Calculated properties

According to binary-encounter-Bethe (BEB) theory on G0W0 levels//ωB97X-D3(BJ), gaseous THF (name: tetrahydrofuran) (remark: not checked against measurements) has an electron energy E_max at peak ionization cross section of 78 eV. According to transition-state theory on RPBE//r²SCAN+rVV10, the etch step *RuBr + *Br → RuBr2(g) (the Ru is an adatom, and takes Br from the terrace) on RuAl(110) with 1.0 Br per nm² on its terrace (1.00 nm² cell) (remark: not checked against measurements; a higher saddle may lie on the way; its electronic state is in doubt; r2SCAN+rVV10's magnetism here may be an artefact; the products lie above the transition state) has a log10 of the first-order rate constant k (s⁻¹) for crossing the barrier at 25 °C of 1.1, a log10 of the first-order rate constant k (s⁻¹) for crossing the barrier at 250 °C of 5.9 and a log10 of the first-order rate constant k (s⁻¹) for crossing the barrier at 600 °C of 8.4. According to LAK on r²SCAN geometries, a Ga atom (bonded to 5 O; 3.58 Å from the defect) at an O vacancy (charge 0; the missing O was bonded to 3 Ga; nearest metals Ga at 1.5 Å, Ga at 1.6 Å, Ga at 2.1 Å, Ga at 3.6 Å and Ga at 3.7 Å) in a-GaZnO (Ga:Zn = 5:1) (remark: such values missed their lab check; a learned potential made the glass) has a C_Q(⁷¹Ga) of -22.3 MHz. At the HSE level, oxygen interstitial close to the amorphous Hf₀.₅Zr₀.₅O₂/amorphous SiO₂ interface (4.0 Å into the amorphous Hf0.5Zr0.5O2 from interface 1, bonded to 3 Hf + 1 O at charge +2, bonded to 1 Hf + 1 Si at charge -2) (remark: one site in one model; its depth differs with its charge) shows a total spin magnetisation in charge state -1 of 1 μB, an O–Si bond length, the shortest bond of the O atom, in charge state -1 of 1.581 Å, a net atomic charge on the O atom from IAO population analysis, charge state -1 of -0.86 e and a Hirshfeld spin on the main spin-bearing atom, O, q = -1 of 0.59 μB.